Calculated properties

## AgPdSbTe$_{3}$ (space group Pnma, No. 62)
r²SCAN+rVV10 results
n(Sb 5p) per atom summed over filled states: 3.0
Sb 5p-band center vs. E$_{F}$ (occupied states): -3.61 eV
n(Te 5s) per atom summed over filled states: 1.9
Te 5s-band center vs. E$_{F}$ (occupied states): -11.73 eV
n(Te 5p) per atom summed over filled states: 4.3
Te 5p-band center vs. E$_{F}$ (occupied states): -3.33 eV

## AgScNpSe4 (space group Imma)
r²SCAN+rVV10 results
Ag–Se nearest-neighbor distance: 2.61 Å
Sc–Se nearest-neighbor distance: 2.71 Å
Np–Se nearest-neighbor distance: 2.81 Å

## Ba$_{2}$MgIn$_{2}$Sb$_{4}$ (barium magnesium indium antimonide) (space group C2/m, No. 12)
r²SCAN+rVV10 results
shear modulus: 18.8 GPa
Young's modulus: 48.3 GPa
Poisson's ratio: 0.28
ρ: 5.93 g cm⁻³
B: 36.3 GPa
A^U: 0.81

## Ta$_{5}$W$_{4}$Cu intermetallic (space group P4/mmm, No. 123)
r²SCAN results
real part of the dielectric function at 633 nm: -1.9
Im(ε) at 633 nm: 20